Q: What does DFT (r2SCAN) give for an In atom (bonded to 6 O; 3.92 Å from the defect) at an O vacancy holding one H (charge +1; as H on metal; the missing O was bonded to 1 In and 2 Ga; nearest metals Ga at 1.8 Å, Ga at 2.2 Å, In at 2.3 Å, In at 3.2 Å and Ga at 3.2 Å) in indium gallium oxide (amorphous, 3 In per 1 Ga) (remark: such values missed their lab check, which had only other elements; a learned potential made the glass; the sign means little, as η is near 1)?
A: The quadrupole coupling C_Q of ¹¹⁵In is -178 MHz and the field-gradient asymmetry η is 0.97.

Task: estimate the r2SCAN+rVV10 result for a Ta atom (bonded to 5 N, and to 4 Mo of the surface) of intact adsorbed Ta(NMe2)5 on adsorbate-free Mo (110) facet (coverage = 0.89/nm2) (remark: partly dissociated, with a bond stretched by over 18%; at best metastable, as a reacted form is lower).
Answer: shortest bond length Ta-N 2.05 Å, longest bond length Ta-N 2.51 Å, shortest bond length Ta-Mo (to the surface) 2.87 Å, longest bond length Ta-Mo (to the surface) 3.41 Å and height above the adsorbate-free surface's top heavy atom 2.6 Å

Q: What does rev-vdW-DF2//r2SCAN+rVV10 give for the reaction O-H* + HfCp(NMe2)3 → O-Hf(C5H5)(NMe2)2* + HNMe2 (HfCp(NMe2)3 = (cyclopentadienyl)tris(dimethylamido)hafnium) at a full inhibitor layer of butanoic acid (bound by nPrCOOH + OH* → C4H7O2* + H2O; 3.4 per nm²), less one molecule per cell, on a-SiO2 with an OH site density of 4.1 sites/nm² (in-plane cell area 1.45 nm²) (remark: not checked against measurements; one patch of a glass that a learned potential made; the separated products may be too high; the slab has a lower form)?
A: The reaction energy (from the separated reactants to the separated products) is -1.54 eV.

Q: What does PBEsol on rescaled r2SCAN geometries give for a self-supporting film (orientation (100), thickness 3.14 nm) of IrAl in Pm-3m, no. 221 (21 atomic planes, top and bottom surfaces terminated by aluminum) (remark: this method missed its lab check on elements' work functions)?
A: The work function is 4.35 eV.

Q: What does transition-state theory on r2SCAN+rVV10 give for tetrakis(tert-butoxo)hafnium adsorbed on a full inhibitor layer of trimethoxy(propyl)silane (bound by Si(nPr)(OMe)3 + H* → SiC5H13O2* + CH4O; 2.5 per nm²), less one molecule per cell, on a-HfO2 with an OH site density of 6.7 sites/nm² (in-plane cell area 1.19 nm²) (remark: not checked against measurements; crowded by its periodic images; one patch of a glass that a learned potential made; with estimated vibrations)?
A: The Arrhenius activation energy of molecular desorption (250 °C) is 1.04 eV, the log10 of the prefactor of molecular desorption in s⁻¹ (250 °C) is 20.8, the log10 of the rate constant of molecular desorption in s⁻¹ (150 °C) is 8.5, the log10 of the rate constant of molecular desorption in s⁻¹ (250 °C) is 10.8 and the log10 of the rate constant of molecular desorption in s⁻¹ (350 °C) is 12.4.

Q: What does DFT (r2SCAN) give for a Zn atom (bonded to 5 O; 3.66 Å from the defect) at interstitial H (charge -1; as H on metal; nearest metals Zn at 1.7 Å, Zn at 1.7 Å, Ga at 2.6 Å, Zn at 2.7 Å and Ga at 3.0 Å) in amorphous mixed oxide of indium, gallium and zinc in the atomic proportions 1:3:6 (remark: not checked against measurements; a learned potential made the glass; usually not the lowest form at this charge; without the cell's charged background, about 0.2 eV higher per unit of positive charge; with the core hole its sign may differ)?
A: The initial-state Zn 1s binding-energy shift (relative to its element's mean in the defect-free film) is 0.12 eV and the initial-state Zn 1s binding-energy shift (relative to the same atom without the defect) is -0.13 eV.

Task: estimate the DFT (r2SCAN) result for interstitial H in a stack of amorphous Al2O3 between W(110) electrodes (1.1 Å from the electrode's outer plane at interface 1, 8.8×10¹³ per cm²) (remark: one site in one model; not checked against measurements).
Answer: formation energy at the electrode's Fermi level (against H2 molecules) -0.76 eV

Q: What does r2SCAN+rVV10 give for the reaction SiH2Cl2(g) → SiH2Cl* + Cl* (dissociative adsorption) at the two atoms of one dimer (bare Si and bare Si) on H-passivated Si(001)-2×1, except at the reaction site, with a single C atom in the closest non-bonded top-layer site of the same type (in-plane supercell area 2.36 nm²)?
A: The length of the new Si-Si bond in the product is 2.33 Å and the length of the new Cl-Si bond in the product is 2.09 Å.

Task: estimate the DFT (r2SCAN) result for Ti2Rh in I4/mmm, no. 139 (remark: not checked against measurements).
Answer: electron-phonon coupling constant λ 0.160, transport electron-phonon coupling constant λ_tr (along a) 0.142, transport electron-phonon coupling constant λ_tr (along c) 0.158 and logarithmic average phonon energy ω_log 24.7 meV

Task: estimate the RPBE on r2SCAN geometries result for an extra W atom in amorphous Ir45Ta55 (relaxed from the largest voids, mean over sites) (remark: the same calculation in r2SCAN missed its lab check; a learned potential made the glass; single hops understate the barrier to diffusion).
Answer: barrier of the easiest single hop 1.51 eV

Task: estimate the ωB97M-V//r2SCAN+rVV10 result for the reaction NH3(g) → NH2* + H* (dissociative adsorption; NH2 goes to the Ga atom and H to the N atom) at two bonded surface atoms (bare Ga and bare N) on clean GaN(10-10), strained by +3.0% in its plane (1.40 nm² cell) (remark: r2SCAN+rVV10 missed its lab check on barriers).
Answer: activation barrier (from the adsorbed state) 0.85 eV, transition-state energy (relative to the separated reactants) -0.67 eV and reverse barrier 1.31 eV

Task: estimate the ωB97M-V/C-PCM//B3LYP-D4 result for the reaction Si(OH)3-SiH2OH + OH⁻ (Si-Si cleavage, aqueous, Si cluster model) (with 3 extra explicit water molecules and 1 M etchant, via an associative route) (remark: this method missed its lab check).
Answer: Gibbs energy of the reactant complex relative to the separated reactants (25 °C) -21.6 kJ/mol, Gibbs energy of the first transition state relative to the separated reactants (Si-O forms, 25 °C) 20.9 kJ/mol, Gibbs energy of the first intermediate relative to the separated reactants (adduct, 25 °C) 1.4 kJ/mol, Gibbs energy of the second transition state relative to the separated reactants (Si-Si breaks, 25 °C) 15.1 kJ/mol, Gibbs energy of the second intermediate relative to the separated reactants (with the bond broken and a new group on the center, 25 °C) -27.4 kJ/mol and Gibbs energy of the third transition state relative to the separated reactants (H transfer, 25 °C) -22.8 kJ/mol

Q: What does ωB97M-V//ωB97X-D3(BJ) give for the gas-phase oxygen transfer RhCp + N2O → RhOCp + N2 (remark: this method missed its lab check on transition metals' reaction enthalpies)?
A: The reaction enthalpy at 298 K is -248.0 kJ/mol, the Gibbs energy of reaction at 100 °C and 1 bar is -248.6 kJ/mol, the Gibbs energy of reaction at 200 °C and 1 bar is -248.3 kJ/mol, the Gibbs energy of reaction at 300 °C and 1 bar is -248.0 kJ/mol and the Gibbs energy of reaction at 400 °C and 1 bar is -247.7 kJ/mol.

Q: What does RPBE//rev-vdW-DF2 give for CH3NH_ads → CH2NH_ads + H_ads on silicon-terminated TiSi2(111) with the C54 structure (remark: not checked against measurements)?
A: The reaction energy (each species adsorbed separately) is 0.50 eV.

Task: estimate the DFT (r2SCAN) result for S hopping between interstitial positions in aluminium nitride (path: the lowest for long-range travel, charge 0) (remark: a rival form or path lies close; it may have changed its form; not checked against measurements).
Answer: migration barrier at -2% biaxial strain in the (001) plane 1.679 eV

Task: estimate the HSE06 on r2SCAN geometries result for a Zn atom (bonded to 4 O; 3.21 Å from the defect) at an O vacancy (charge 0; the missing O was bonded to 1 In and 2 Ga; nearest metals Ga at 1.6 Å, Ga at 1.6 Å, In at 2.1 Å, Zn at 3.2 Å and In at 3.2 Å) in amorphous mixed oxide of indium, gallium and zinc in the atomic proportions 2:1:1 (remark: such values missed their lab check; a learned potential made the glass; the sign means little, as η is near 1).
Answer: quadrupole coupling C_Q of ⁶⁷Zn -27.2 MHz